Calculated properties

Q: What does DFT-r2SCAN give for Rb<sub>2</sub>CdH<sub>4</sub> (#62)?
A: The ΔH<sub>f</sub> is -0.24 eV per atom.

Task: estimate the r²SCAN+rVV10 result for CaLa<sub>4</sub>Te<sub>5</sub> (#139).
Answer: average net Bader charge per Ca atom 1.45 e, average net Bader charge per La atom 1.50 e and average net Bader charge per Te atom -1.49 e

Q: What does DFT-r2SCAN give for Li<sub>4</sub>(OH)<sub>3</sub>Cl (#11)?
A: The m<sub>h</sub>* (∥ b) is 6.5 m_0, the hole effective mass perpendicular to the bc plane is 11 m_0 and the hole effective mass along c is 38 m_0.

Task: estimate the DFT-r2SCAN result for Ca2YAu6 (C2/m).
Answer: number of 4d electrons per yttrium atom in filled states 2.3, Y 4d-band center vs. E<sub>F</sub> (occupied states) -3.07 eV, number of 5d electrons per gold atom in filled states 9.8 and Au 5d-band center vs. E<sub>F</sub> (occupied states) -4.60 eV

Q: What does r²SCAN+U give for ZnNiF<sub>5</sub> (#14)?
A: The elastic shear modulus is 38.9 GPa, the Young modulus is 98.5 GPa, the Poisson's ratio is 0.27, the mass per unit volume is 4.58 g/cm³, the bulk modulus of elasticity is 65.6 GPa and the Ranganathan–Ostoja-Starzewski anisotropy index is 1.3.

Task: estimate the DFT-r2SCAN result for ScRh<sub>4</sub>Sn<sub>2</sub> (#166).
Answer: ΔH<sub>f</sub> -0.64 eV per atom

Q: What does DFT-r2SCAN give for the 193Ir Mössbauer spectrum of MoIr2 (Cmcm)?
A: The mean IS (vs. metallic Ir) is 0.65 mm/s.

Task: estimate the DFT-r2SCAN result for Ba3Be2O5 (P21/c).
Answer: m<sub>e</sub>* (DOS) 0.60 m_0, effective density of states for electrons at room temperature 1.2e+19 cm^-3, energy separation to the next conduction band 0.35 eV, effective mass (holes) 2.2 m_0, density-of-states mass m<sub>d</sub>* for holes 2.5 m_0 and effective density of states for holes at room temperature 1e+20 cm^-3

Task: estimate the DFT-r2SCAN result for LuYV<sub>2</sub>O<sub>8</sub> (#119).
Answer: number of 5d electrons per lutetium atom in filled states 1.1, Lu 5d-band center vs. VBM (occupied states) -2.65 eV, number of 4f electrons per lutetium atom in filled states 14, Lu 4f-band center vs. VBM (occupied states) -1.57 eV, number of 4d electrons per yttrium atom in filled states 1.1 and Y 4d-band center vs. VBM (occupied states) -2.61 eV

Q: What does DFT-r2SCAN give for La2Zn3Al5 (P-4m2)?
A: The minimum Zn–Al interatomic distance is 2.48 Å, the nearest-neighbour Zn–Zn distance is 2.55 Å, the nearest-neighbour Al–Al distance is 2.66 Å and the minimum La–Al interatomic distance is 3.27 Å.

Task: estimate the DFT-r2SCAN result for CaGaIrO<sub>6</sub> (#163).
Answer: number of 2p electrons per oxygen atom in filled states 4.9 and O 2p-band center vs. E<sub>F</sub> (occupied states) -2.92 eV

Q: What does DFT-r2SCAN give for LiNi<sub>2</sub>P<sub>2</sub> (#139)?
A: The absorptive part ε<sub>2</sub> of the interband dielectric function averaged from 800 to 2500 nm is 26.